Simulation summary

vdW-DF2 gives Ca₂La₃Ir₂ (C2/m) (remark: doubtful: it includes the strain energy of another functional's geometry) a formation energy per atom of -0.60 eV per atom. r2SCAN predicts that the (0001) facet of Ti₂Pt₃Zn₂ (R3̄m) (thickness t = 19.9 Å) has a workfunction of 4.49 eV.